Computed values

Q: What does HSE give for NaBa2YTi4O12 (P2/c)?
A: The calculated band gap Eg is 5.78 eV.

Task: estimate the HSE result for CdZn3Ga4Sb4Te4 (Cm).
Answer: calculated band gap Eg 1.36 eV

Q: What does HSE give for Mg25Al2O28 (C2/m)?
A: The calculated band gap Eg is 5.86 eV.

Task: estimate the r²SCAN result for SrCuZnGaS4 (P31).
Answer: calculated band gap Eg 2.01 eV